PBE+D3(BJ) run on CdSn₅O₆ (Pm, no. 6) finished: density of states within about 0.4 eV of the Fermi energy = 0.100 states/eV per atom
LDA run on TaWMoP₃ (P3m1, no. 156), neutral interstitial O, 24-atom cell finished: density of states within about 0.4 eV of the Fermi energy = 0.396 states/eV per atom
rVV10 run on 6R-tantalum(IV) sulfide, Br atom occupying a S lattice site (site 4 of 4), 1 in 16 finished: density of states within about 0.4 eV of the Fermi energy = 0.448 states/eV per atom
WC run on PdZnAl₄ (R-3m, no. 166), neutral Pd-on-Zn antisite defect, 24-atom cell finished: density of states within about 0.4 eV of the Fermi energy = 0.317 states/eV per atom
PBEsol run on Ti2ReB2 (P4/mbm) finished: density of states within about 0.4 eV of the Fermi energy = 0.289 states/eV per atom
PBEsol run on HfMoN₂ (P-6m2, no. 187), neutral N monovacancy, 36-atom cell finished: density of states within about 0.4 eV of the Fermi energy = 0.469 states/eV per atom
PBE run on Si₄CGe₃ (P1, no. 1), B atom occupying a C lattice site, 1 in 4 finished: density of states within about 0.4 eV of the Fermi energy = 0.101 states/eV per atom
PBE run on sederholmite (nickel(II) selenide) finished: density of states within about 0.4 eV of the Fermi energy = 0.706 states/eV per atom
LDA run on AlBSb2 (R3m) finished: density of states within about 0.4 eV of the Fermi energy = 0.081 states/eV per atom
optB88-vdW run on TaNbMo₂As₈ (P1, no. 1) finished: density of states within about 0.4 eV of the Fermi energy = 0.423 states/eV per atom
PBE run on InNa₃O₂ (Pmmm, no. 47), Pb atom occupying an In lattice site, 1 in 4 finished: density of states within about 0.4 eV of the Fermi energy = 0.238 states/eV per atom
PBE run on V5Si3 (P63/mcm), Mo substituting for V (8-fold site), 1 in 20 finished: density of states within about 0.4 eV of the Fermi energy = 0.970 states/eV per atom, spin polarization ratio near the Fermi energy = 0.62 %, maximum local spin moment = 0.111 μ_B
PBEsol run on ZrSb (P2₁3, no. 198), (001)-oriented surface, 11.2 Å film finished: density of states within about 0.4 eV of the Fermi energy = 0.596 states/eV per atom
rSCAN run on TaMoS3Se (P3m1), In substituting for Ta, 1 in 4 finished: density of states within about 0.4 eV of the Fermi energy = 0.174 states/eV per atom
PBE run on HfNbAlC (P-3m1, no. 164) finished: density of states within about 0.4 eV of the Fermi energy = 0.351 states/eV per atom
PBEsol run on La₂Pd₄Ga₃Al₃ (P6/mmm, no. 191) finished: density of states within about 0.4 eV of the Fermi energy = 0.436 states/eV per atom